DFT results

crystal & symmetry & system & theory & substitution energy E_sub [eV] \\
\hline
Ba2F5 & Ibam & selenium substitutional on fluorine (Se_F) (site 2 of 3), 1/20 substitution & r2SCAN+SOC & -3.48 \\